Task: estimate the r2SCAN ΔSCF on r2SCAN+rVV10 geometries result for an O atom (in C4H8O; bonded to C, and to Si of the surface; accepting an H bond from O) of reacted butanal (inserted into a surface Si-O bond) on a-SiO2 with OH coverage of 4.1 nm⁻² (coverage 0.69 per nm²) (remark: not checked against measurements; one small patch, and a learned potential made the glass; the surface is metastable, as it has a lower form; other products may be lower).
Answer: core-level O 1s binding-energy shift (relative to O bonded to C in gaseous butanal) 0.25 eV, initial-state part of the O 1s shift (relative to O bonded to C in gaseous butanal) 1.39 eV and final-state (screening) part of the O 1s shift (relative to O bonded to C in gaseous butanal) -1.14 eV

Q: What does r2SCAN on HSE06 geometries give for the (V_B + V_N) complex in BN (space group F-43m, #216) (charge +2, spin 1, about C3v symmetry, nucleus: N with 4 B at 1.56 to 1.58 Å, 2.47 Å from the atom with the most spin, mean of 6 alike) (remark: in a test radical the isotropic part was over 25% off the all-electron value)?
A: The isotropic hyperfine parameter A_iso of ¹⁴N is 3.31 MHz and the ¹⁴N anisotropic hyperfine constant b (A∥ = a + 2b) is 1.24 MHz.

Task: estimate the DFT-r2SCAN result for a Zn atom (neighbours O at 1.87, 1.91 and 1.97 Å; nearest metal Ga at 3.05 Å; 2.57 Å from the defect) at an O vacancy (charge +1; the missing O was bonded to 2 Ga and 1 Zn; nearest metals Ga at 1.9 Å, Zn at 2.6 Å, Ga at 2.9 Å, Zn at 3.1 Å and Zn at 3.2 Å) in amorphous In-Ga-Zn oxide (In:Ga:Zn = 1:1:2) (remark: a learned potential made the glass; this form is never the stable one in HSE06).
Answer: local s spin magnetization inside the PAW sphere 0.004 electrons, l = 1 projected spin population in the atom's PAW augmentation sphere 0.007 electrons and d-orbital spin population in the atom's PAW sphere 0.007 electrons

Q: What does HSE06 on r2SCAN geometries give for a Ga atom (bonded to 4 O; 2.72 Å from the defect) at interstitial H (charge -1; as H on metal; nearest metals In at 1.7 Å, Ga at 2.7 Å, Zn at 3.0 Å, Zn at 3.3 Å and Ga at 3.5 Å) in amorphous InGaZnO4 of low density (5.24 g/cm³) (remark: such values missed their lab check; a learned potential made the glass; usually not the lowest form at this charge)?
A: The C_Q (e²qQ/h) of ⁷¹Ga is 15.4 MHz.